First-principles data

Ti2ZrZn intermetallic [No. 99] by vdW-DF3-opt2 -> formation enthalpy -0.12 eV/atom
Ba4SbI5 [C2/m] by LDA (remark: doubtful: it includes the strain energy of another functional's geometry) -> formation enthalpy -1.87 eV/atom
CdGaSbSe [No. 160] by LDA (remark: doubtful: it includes the strain energy of another functional's geometry) -> formation enthalpy -0.32 eV/atom
cesium potassium gold chloride (Cs2K2AuCl3) [No. 123] by LDA -> formation enthalpy -1.57 eV/atom
TaNi6Ga intermetallic [No. 123] by MS0 (remark: doubtful: it includes the strain energy of another functional's geometry) -> formation enthalpy -0.34 eV/atom
lanthanum aluminum fluoride (LaAlF6) [No. 148] by SevenNet-l3i5 (machine-learned potential) -> formation enthalpy -3.88 eV/atom
SbAlF6 [No. 148] by r2SCAN -> formation enthalpy -3.07 eV/atom
strontium silver silicide (SrAgSi3) [No. 107] by AM05 -> formation enthalpy -0.30 eV/atom
potassium iridium sulfide (KIrS2) [No. 156] by r2SCAN -> formation enthalpy -0.76 eV/atom
zirconium tin selenide (ZrSnSe4) [No. 12] by r²SCAN+rVV10 -> formation enthalpy -0.95 eV/atom
SnGe4O9 [No. 5] by HSE06 -> formation enthalpy -1.59 eV/atom
AgHgPTe4 [Pc] by r²SCAN+D3(BJ)-ATM (remark: doubtful: it includes the strain energy of another functional's geometry) -> formation enthalpy -0.01 eV/atom
Al6C3Te2S [C2] by r2SCAN -> formation enthalpy -0.31 eV/atom
sodium thallium iodide (Na4TlI5) [No. 71] by PBEsol -> formation enthalpy -1.28 eV/atom
ZrPdIn5 intermetallic [No. 123] by PBEsol -> formation enthalpy -0.30 eV/atom
GeMoCSn [P-4m2] by HSE06 -> formation enthalpy 0.77 eV/atom
BaRh2Sn2 intermetallic [No. 139] by PBEsol -> formation enthalpy -0.61 eV/atom
MoPtCu intermetallic [No. 187] by PET-OMAD-S (machine-learned potential) -> formation enthalpy -0.10 eV/atom
lutetium palladium platinum phosphide (Lu4Pd3PtP4) [No. 42] by r2SCAN -> formation enthalpy -1.32 eV/atom
La3AlC [Pm-3m] by r2SCAN -> formation enthalpy -0.31 eV/atom
barium gold arsenide (Ba2AuAs) [No. 225] by vdW-DF -> formation enthalpy -1.19 eV/atom
TaMoRu4Pt2 intermetallic [No. 139] by SevenNet-l3i5 (machine-learned potential) -> formation enthalpy -0.25 eV/atom
rubidium chromium bromide (Rb2CrBr4) [No. 139] by r²SCAN+rVV10 (remark: doubtful: it includes the strain energy of another functional's geometry) -> formation enthalpy -1.77 eV/atom
silver bismuth telluride (Ag3BiTe4) [No. 12] by HSE06 -> formation enthalpy -0.09 eV/atom
InAsO4 [No. 20] by LDA (remark: doubtful: it includes the strain energy of another functional's geometry) -> formation enthalpy -1.58 eV/atom [lab value: InAsO4 (phase not stated): formation enthalpy -233.8 kcal/mol (298 K)]
Be4TeO3 [Amm2] by PBEsol -> formation enthalpy -1.60 eV/atom
silver oxide (Ag2O3) [No. 43] by HSE06 -> formation enthalpy 0.28 eV/atom [lab value: formation enthalpy 33.9 kJ/mol (298 K)]
MgCd3S2Se2 [No. 166] by r2SCAN -> formation enthalpy -0.91 eV/atom
GaAlB2N4 [Pm] by RPA@r²SCAN -> formation enthalpy -0.94 eV/atom
Al6P2As3Sb [No. 156] by HSE06 (remark: doubtful: it includes the strain energy of another functional's geometry) -> formation enthalpy -0.56 eV/atom
LaCu2Al3 intermetallic [No. 191] by r2SCAN -> formation enthalpy -0.49 eV/atom
Sr2TlInCl2Br4 [No. 6] by WC (remark: doubtful: it includes the strain energy of another functional's geometry) -> formation enthalpy -1.75 eV/atom